First-principles data

- CuGe3As4 [Pmn2_1], Ga_As center (site 1 of 3), sublattice concentration 1/16: r²SCAN mean density of states in a window of roughly ±0.4 eV centred on EF 0.286 states/eV per atom
- sodium chromium oxide (Na3CrO4) [I-42m], (1 0 0) face, 7.5 Å thick film: PET-OMat-S (machine-learned potential) surface energy σ 0.7 J/m2
- SnSb2Te4 [R-3m], Ge_Te center (3-fold site), sublattice concentration 1/16: r2SCAN+rVV10 substitution energy 1.1 eV
- bismuth aluminum oxide (BiAlO3), (100) slab, ca. 8 Å thick, in the ordered crystal's own setting: HSEsol ionization energy 6.2 eV
- Ti4Mn4VFe3Al4 [P-43m]: PBEsol (remark: doubtful) reflectance R at λ = 589 nm 53.30 %, real part of the complex refractive index at 589 nm 3.692, real part of the complex refractive index at 193 nm 1.309
- Mg4Pd5Cu [P4/mmm], (101) surface, 12.3 Å film: HSE12 work function 3.6 eV
- SnSbAs2 [R3m], Bi_Sn center, sublattice concentration 1/7: rev-vdW-DF2 mean density of states in a window of roughly ±0.4 eV centred on EF 0.401 states/eV per atom
- In2Al5As6Sb [Cm], Zn_Al center (site 1 of 5), sublattice concentration 1/10: PBEsol substitution energy 1.0 eV
- palladium nickel telluride (PdNiTe) [Pnma], (0 1 0) face, 7.5 Å thick film: r²SCAN mean density of states in a window of roughly ±0.2 eV centred on EF 0.695 states/eV per atom
- (1 1 0) Pb3Sn3SeTe5 surface [P2/m], 3.9 Å thick film: r²SCAN surface energy σ 0.5 J/m2
- Mg-Y compound Mg15Y [P-6m2], Pb_Mg center (site 1 of 5), sublattice concentration 1/45: LDA (remark: doubtful: it includes the strain energy of another functional's geometry) substitution energy -0.3 eV
- Fe-Co compound Fe4Co [Fmmm], (0 1 0) face, 7.9 Å thick film: r2SCAN+rVV10 mean density of states in a window of roughly ±0.2 eV centred on EF 0.722 states/eV per atom, DOS spin polarization near EF -61.83 %, maximum site-projected spin moment 3.024 Bohr magnetons
- Pd-Cu compound Pd7Cu5 [C2/m], (1 0 0) face, 3.6 Å thick film: r2SCAN+SOC (remark: doubtful) mean density of states in a window of roughly ±0.2 eV centred on EF 1.138 states/eV per atom
- K2PdZnCdCl8 [Cm]: TASK (remark: doubtful) hole effective mass (harmonic mean over directions) 5.043 m_0
- CaCrP2O7 [P-1], neutral V_Ca center, supercell of 44 atoms: r²SCAN (remark: not the ground state) net spin magnetization integrated over the cell 14 Bohr magnetons, maximum site-projected spin moment 3.205 Bohr magnetons
- Hf4Se5S3 [Pm]: HSE06+D3(BJ) V/N 23 Å³/atom